DFT results

compound	symmetry	system	functional	remark	result	experiment
PbLaO2Br	Cmcm	-	hybrid DFT (HSE06)	-	calculated least direct gap 4.54 eV	-
Ba11Te9F4	R-3m	-	r2SCAN+rVV10	-	density 5.04 g/cm³; energy above competing phases 124 meV/atom; cohesive energy 4.61 eV/atom	-
ScMg3	I-43m	-	DFT (r2SCAN)	-	net moment 0.00 μB/atom	-
hBN with C on B(0,-1) B(1,-1) B(1,1) N(0,-2) N(0,0) N(1,0) at (+2.5, +2.5)% strain	-	-	r2SCAN Berry phase and orbital centroids	-	Stark dipole 14.0 D	-
Ni4Tl2As3	R3m	-	DFT (r2SCAN)	-	net moment 0.00 μB/atom	-
Pd on Rh(100), at 440 K and 0.1 ML/s	-	-	DFT-PBE	-	terrace barrier 0.725 eV	-
BaBe2N2	I4/mcm	start: r²SCAN	G0W0 from r2SCAN	-	least direct gap by G0W0 from r2SCAN 2.76 eV; excess of the least direct gap over the band gap by G0W0 from r2SCAN 0.05 eV	-
Ca3Pb2Bi2O12	P-31c	-	r2SCAN+rVV10	-	energy of formation -1.78 eV/atom	-
NaVN2	P4/nmm	-	DFT (r2SCAN)	-	calculated least direct gap 0.07 eV	-
BaOs2Al9	P6/mmm	-	DFT (r2SCAN)	-	net moment 0.00 μB/atom	-
InN	-	-	hybrid DFT (HSE06)	-	calculated band gap 0.71 eV	band gap = 0.7 eV (approximate)
600 °C-grown Ge with 10^20.45/cm³ Ga doping	-	-	HSE (25% exact exchange in Si, 33% in Ge) defect energies in mass action	an upper limit	log10 of the compensating charge per cm³ 12	-